Calculated properties

Calculations on AlCo3Y2Ge4 in P-4m2 with DFT-r2SCAN yield an average Bader charge of Y of 1.72 e, an average Bader charge of Co of -0.52 e, an average Bader charge of Al of 1.65 e and an average Bader charge of Ge of -0.88 e.
Calculations on Au7Pd5Ca in Imm2 with DFT-r2SCAN yield an Im ε_inter at ħω = 3 eV of 11 and an Im ε_inter at ħω = 5 eV of 5.0.
Calculations on Zn9Au2Ca3 in Immm with DFT-r2SCAN yield a minimum Zn–Zn interatomic distance of 2.57 Å, a nearest-neighbour bond length d(Au–Zn) of 2.64 Å and a nearest-neighbour bond length d(Ca–Zn) of 3.04 Å.
With DFT-r2SCAN, we obtain for antiperovskite IrMn3N a formation enthalpy of -0.51 eV/atom.
Calculations on Pt2ScLaSi2 in P-3m1 with DFT-r2SCAN yield a modulus of rigidity of 63.0 GPa, a Young's modulus of 163 GPa, a transverse contraction ratio of 0.29, a ρ_calc of 9.06 g/cc, a bulk modulus B of 127 GPa and an elastic anisotropy (universal index) of 0.39.
Calculations on Zn5CuCa2 in Cmcm with DFT-r2SCAN yield a small-sphere absorption in water over the 400–700 nm range of 21 μm²/μm³ and a small-sphere absorption in water over the 700–1350 nm range of 3.0 μm²/μm³.
Calculations on RaMg2As2O8 in R-3 with DFT-r2SCAN yield an in-plane (ab) electron effective mass of 0.41 m0 and an electron effective mass along [001] of 0.46 m0.
With DFT-r2SCAN, we obtain for TiPbO3 in Cc an energy separation ΔE to the next valence band of 0.00 eV.
Calculations on Ir3MgBa4O12 in R-3m with DFT-r2SCAN yield an average Bader charge of Ba of 1.62 e, an average Bader charge of Mg of 1.78 e, an average Bader charge of Ir of 1.80 e and an average Bader charge of O of -1.14 e.
Calculations on spinel Ni3S4 with DFT-r2SCAN yield a logarithmic derivative of the magnetic moment with respect to volume of 11.8 and a bulk modulus B of 99.0 GPa.
Calculations on VICl in C2/m with DFT-HSE06 yield a max abs(m) in V atomic spheres of 2.54 μ_B.
With DFT-r2SCAN, we obtain for GaNb3P6O24 in R3 a P 3p electron count per atom (filled states) of 1.0, a barycentre of the filled part of the P 3p band referenced to the valence band edge Ev of -5.14 eV, an O 2p electron count per atom (filled states) of 5.0 and a barycentre of the filled part of the O 2p band referenced to the valence band edge Ev of -2.88 eV.
Calculations on Sn11La5 in Immm with DFT-r2SCAN yield a La 5d electron count per atom (filled states) of 2.3, a lanthanum 5d band centre (filled states only, Fermi level at zero) of -1.97 eV, a La 4f electron count per atom (filled states) of 0.1, a lanthanum 4f band centre (filled states only, Fermi level at zero) of -1.34 eV, a Sn 5s electron count per atom (filled states) of 1.4 and a tin 5s band centre (filled states only, Fermi level at zero) of -6.89 eV.
Calculations on MgMnGa4Se8 in C2 with r2SCAN+rVV10 yield an energy above the convex hull of 0.0 meV/atom, a cohesive energy (E_coh) of 3.64 eV/atom and a ρ_calc of 4.72 g/cc.
With r2SCAN+rVV10, we obtain for RhCl4F6 in P2_1/c a Rh 4d electron count per atom (filled states) of 6.3, a barycentre of the filled part of the Rh 4d band referenced to the valence band edge Ev of -4.64 eV, a Cl 3p electron count per atom (filled states) of 4.6, a barycentre of the filled part of the Cl 3p band referenced to the valence band edge Ev of -3.06 eV, a F 2p electron count per atom (filled states) of 5.5 and a barycentre of the filled part of the F 2p band referenced to the valence band edge Ev of -3.36 eV.
Calculations on PbVSbO6 in P312 with r2SCAN shifted to the HSE06 gap yield a calculated absorption onset energy minus bandgap of 0.69 eV, a threshold energy for direct absorption of 10 per micrometer of 2.64 eV, an α_dir(589 nm) of 0.30 per μm and an ideal solar cell efficiency η (thickness L = 0.5 μm, direct absorption) of 15.1 %.